formula & symmetry & system & functional & atomic volume [Å³/atom] \\
\hline
Ta3Ni7Ga2 & P-3m1 & no spin & r2SCAN & 13 \\
ordered Mg0.75Cd0.25S & Pmn21 & - & HSE06 & 23 \\
VLiO2 & P63mc & - & r2SCAN & 9 \\
YSi3N5 & P21 & - & PBE & 12 \\
KNd2NbO6 & C2/m & - & HSE06 & 15 \\
cubic perovskite rubidium cadmium fluoride & - & - & r2SCAN & 17 \\
Nd4As3H3 & I-43d & - & r2SCAN+rVV10 & 19 \\
Re2CeSiC & Cmcm & - & r2SCAN & 16 \\